Computed values

Li3Mn5Ni5Ge5 in I-4m2 / r²SCAN / computed E_gap 0.00 eV
tetragonal LiIn2Pb (001) in P4/mmm / r²SCAN / specific surface energy 0.43 J/m^2
rhombohedral Sc2AsTe in R-3m / Ziman's formula (on r2SCAN's electron-phonon coupling, with PBEsol's spin-orbit correction) / phonon-limited TCR at room temperature (r2SCAN, including any SOC correction) 0.371 % per K
tetragonal RbIn5Te8 in I-4m2, temperature: 300 / r2SCAN+rVV10 / max. principal κL (300 K, BTE, r2SCAN) 0.37 W/m·K / direction-averaged phonon thermal conductivity of the isotopically pure crystal at room temperature from the Boltzmann transport equation with r2SCAN 0.30 W/m·K / fractional four-phonon contribution to the inverse lifetime of heat-carrying phonons at room temperature from Boltzmann transport theory at the r2SCAN level 36.7 % / phonon mean free path at which the normalized cumulative κL reaches 0.5 (BTE with r2SCAN, T = 300 K) 4.2 nm / κ_lat along the a axis at room temperature from the phonon Boltzmann equation in r2SCAN 0.27 W/m·K / b-axis κl at room temperature obtained by solving the BTE with the r²SCAN functional 0.27 W/m·K
triclinic NiCr2O7 (100) in P-1 / r2SCAN+U / specific surface energy 0.22 J/m^2
tetragonal Zn2SnAs2I2 in P-4m2 / HSE06 with spin-orbit coupling where it matters / electron effective mass m* 0.21 m_0
cubic Sc4Tc3Ni in Im-3m, spin-orbit: if heavy / linear response in r2SCAN / λ 1.46
triclinic Be6TiGe2O12 in P-1 / r²SCAN / ρ 3.62 g/cm^3 / energy above the convex hull of competing phases 29 meV atom⁻¹ / E_coh per atom 5.95 eV per atom
orthorhombic KGeB3 in Cmcm / r²SCAN / formation energy per atom -0.01 eV per atom
orthorhombic CsGaSb3As in Pnma / r2SCAN+rVV10 / modulus of rigidity (G) 20 GPa / Young's modulus E 48 GPa
triclinic Ge4TeO11 in P-1 / r²SCAN / formation energy per atom -1.54 eV per atom
rhombohedral LiZn3 in R32 / phonons alone in PBEsol, at 300 K / electron mean free path λ (300 K) 13.6 nm
Sc3Au3Sb4 in I-43d / r2SCAN, Reuss's bound at 300 K / BR (300 K, r2SCAN) 85.3 GPa
alpha-VO(SO4) in P4/n, temperature: 300 / HSE (remark: without scattering by spins) / lattice thermal conductivity (LTC) along the highest-LTC direction, HSE06-BTE, 300 K 6.45 W/m·K / isotopically pure mean κL at room temperature (HSE06, BTE) 4.78 W/m·K / κph(300 K) along a from HSE06 Boltzmann transport calculations 6.45 W/m·K / BTE-calculated LTC along the b axis at room temperature using HSE06 6.45 W/m·K / c-axis κl at room temperature obtained by solving the BTE at the HSE06 level 1.39 W/m·K
Se2S in C2 / r²SCAN / bulk modulus 13 GPa
tetragonal Cs2SnCl4 (101) in I4/mmm / r2SCAN+rVV10 / specific surface energy 0.17 J/m^2
tetragonal Li2O (100) in I41/amd / r²SCAN / specific surface energy 0.78 J/m^2
monoclinic CaSnTe2 in Pm / r2SCAN, of the electrons alone, at long wavelengths / Δn 0.511 / RI 4.525
tetragonal Ca2V2O7 (001) in P41212 / r²SCAN / specific surface energy 0.67 J/m^2
rhombohedral CsAu2Zn in R-3m, spin-orbit: if heavy / the Boltzmann equation for a metal (r2SCAN, scaled by Ziman's formula, with PBEsol's spin-orbit correction) / phonon-limited resistivity at 77 K from the Ziman formula (r2SCAN, including any spin-orbit correction) 5.97 micro-ohm cm
trigonal Pd5CuZn3 in P-31m / r²SCAN / computed E_gap 0.00 eV
α-TiNBr in Pmmn, carriers: electrons / PBEsol, with the gap widened to HSE06's / ε∞ (scissor-corrected to the HSE06 gap) 7.0 / static dielectric constant with the band gap corrected to the HSE06 value 33.9
tetragonal ordered Ga0.5Al0.5Sb in I-42d / r2SCAN+rVV10 / ρ 4.90 g/cm^3 / energy above the convex hull of competing phases 3 meV atom⁻¹ / E_coh per atom 3.31 eV per atom
orthorhombic Mg3MnO4 in Cmmm, temperature: 300 / Boltzmann equation in r2SCAN+U (remark: without scattering by spins) / average lattice thermal conductivity at room temperature from the Boltzmann transport equation with r2SCAN+U 19.39 W/m·K / r2SCAN+U phonon thermal conductivity at room temperature in the direction of poorest heat conduction 17 W/m·K / r2SCAN+U Boltzmann-transport phonon thermal conductivity anisotropy factor (highest/lowest direction) at room temperature 1.30